Task: estimate the r²SCAN+rVV10 result for RuSe4 (space group C2/m) (+1.5% (001) biaxial strain).
Answer: volume 21.6 Å³ per atom

Q: What does PET-OMat-S (machine-learned potential) give for CsRbK2Pt2Te4 (space group C2)?
A: The volume is 36.1 Å³ per atom.

Q: What does PBEsol give for Pt3AgIn2 (space group P4/mmm)?
A: The volume is 16.8 Å³ per atom.

Task: estimate the MS-B86bl result for BaCaScTiO6 (space group F-43m).
Answer: volume 13.4 Å³ per atom